Simulation summary

| Compound | Space group | System | Functional | Result |
|---|---|---|---|---|
| NaBeN | I41/acd | (001) surface | r²SCAN | E_surf 0.35 J/m^2 |
| Zn8B12O25 | P-43m | - | GGA-PBEsol | volume per atom 9.1 Å³/atom |
| Ni2Cu5Sn6Sb2 | P-3m1 | - | r²SCAN | shear elastic modulus 38 GPa; Young's modulus E 100 GPa |
| ScTiCN | P4/nmm | - | r²SCAN | K0 232 GPa |